DFT results

C16H6O8Pb2 (No. 12) was studied in r2SCAN+rVV10, where its hole density of states mass equals 3.7 m_e, its effective density of valence states at 300 K equals 1.8e+20 per cm³ and its distance to the next valence band equals 0.48 eV.
Within r2SCAN+U+rVV10, CrI2 (Cmc21) is found to have a hole density of states mass of 2.8 m_e, an effective density of valence states at 300 K of 1.2e+20 per cm³ and a distance to the next valence band of its spin of 0.00 eV.
Within r2SCAN+rVV10, AlHSe (No. 58) is found to have a hole density of states mass of 1.9 m_e, an effective density of valence states at 300 K of 6.5e+19 per cm³ and a distance to the next valence band of 0.20 eV.
Within r2SCAN+rVV10, CaGeBr4 (C2/m) is found to have a hole density of states mass of 2.3 m_e, an effective density of valence states at 300 K of 8.6e+19 per cm³ and a distance to the next valence band of 1.07 eV.
Within r2SCAN+U+rVV10, Mn5CuBr12 (No. 12) is found to have a hole density of states mass of 6.1 m_e, an effective density of valence states at 300 K of 3.8e+20 per cm³ and a distance to the next valence band of its spin of 0.03 eV.
SnV2Cl6 (C2/m) was studied in r2SCAN+U+rVV10, where its hole density of states mass equals 4.6 m_e, its effective density of valence states at 300 K equals 2.5e+20 per cm³ and its distance to the next valence band of its spin equals 0.27 eV.
Within r2SCAN+rVV10, SnSeS (C2/m) is found to have a hole density of states mass of 1.5 m_e, an effective density of valence states at 300 K of 4.4e+19 per cm³ and a distance to the next valence band of 0.24 eV.
CrTlS2 (No. 11) was studied in DFT-r2SCAN, where its hole density of states mass equals 2.2 m_e, its effective density of valence states at 300 K equals 8.3e+19 per cm³ and its distance to the next valence band of its spin equals 0.19 eV.
Within r2SCAN+rVV10, Bi2S2BrCl (No. 25) is found to have a hole density of states mass of 1.7 m_e, an effective density of valence states at 300 K of 5.7e+19 per cm³ and a distance to the next valence band of 0.26 eV.
TlIBr4 (C2/c) was studied in r2SCAN+rVV10, where its hole density of states mass equals 4.9 m_e, its effective density of valence states at 300 K equals 2.7e+20 per cm³ and its distance to the next valence band equals 0.04 eV.
Within r2SCAN+rVV10, InSI (Pmmn) is found to have a hole density of states mass of 1.1 m_e, an effective density of valence states at 300 K of 3e+19 per cm³ and a distance to the next valence band of 0.14 eV.
Within r2SCAN+rVV10, C4H5CdN2O4P (P21/c) is found to have a hole density of states mass of 2.7 m_e, an effective density of valence states at 300 K of 1.1e+20 per cm³ and a distance to the next valence band of 0.06 eV.
UGd3O4Br4 (No. 38) was studied in r2SCAN+rVV10, where its hole density of states mass equals 9.2 m_e, its effective density of valence states at 300 K equals 7e+20 per cm³ and its distance to the next valence band of its spin equals 0.05 eV.
Within r2SCAN+rVV10, C2H3CuN4S (No. 14) is found to have a hole density of states mass of 2.3 m_e, an effective density of valence states at 300 K of 8.8e+19 per cm³ and a distance to the next valence band of 0.03 eV.
Within r2SCAN+rVV10, C12H8Ag3N3O7 (No. 2) is found to have a hole density of states mass of 9.4 m_e, an effective density of valence states at 300 K of 7.2e+20 per cm³ and a distance to the next valence band of 0.00 eV.
LaO4N (No. 54) was studied in r2SCAN+rVV10, where its hole density of states mass equals 5.1 m_e, its effective density of valence states at 300 K equals 2.9e+20 per cm³ and its distance to the next valence band equals 0.00 eV.